DFT results

Sr$_3$GeO (space group Pnma), ε$_{biax}$ = -0.75% in the (001) plane; sX-LDA; calculated bandgap 0.41 eV
Mo$_2$CrSi$_6$ (space group C222); DFT (r2SCAN); calculated bandgap 0.22 eV